Computed values

## InGaZnO4 with an amorphous structure, In atom (bonded to 5 O; to 6 O without the defect; 2.25 Å from the defect) at an O vacancy (charge +2; the missing O was bonded to 3 In and 1 Ga; nearest metals Ga at 2.1 Å, In at 2.3 Å, In at 2.4 Å, In at 2.5 Å and Zn at 3.1 Å)
r2SCAN meta-GGA results
remark: not checked against measurements; a learned potential made the glass; includes a lasting rearrangement of the glass; without the cell's charged background, about 0.2 eV higher per unit of positive charge; with the core hole its sign may differ
initial-state In 1s core-level binding energy shift relative to the In average in the defect-free film: 0.10 eV
initial-state indium 1s core-electron binding energy minus that of the same atom without the defect: 0.15 eV